Simulation summary

RbGdO2(11-20) (R-3m), 3.5 Å film
functional: DFT-PBEsol
mean distance to the nearest neighbour: 2.265 Å
distance between the film's outermost nuclei: 2.155 Å
shortest distance between two atoms: 2.100 Å